Calculated properties

r2SCAN meta-GGA predicts that PdZn3 [I4/mmm] has an average Pd Bader charge of -0.68 e and an average Zn Bader charge of 0.23 e.

r2SCAN meta-GGA gives Mg8NiIn5 [I-4] an orbital-resolved DOS at EF for Ni 3d (eV⁻¹ per Ni atom) of 0.22, an orbital-resolved DOS at EF for In 5s (eV⁻¹ per In atom) of 0.085 and an orbital-resolved DOS at EF for In 5p (eV⁻¹ per In atom) of 0.47.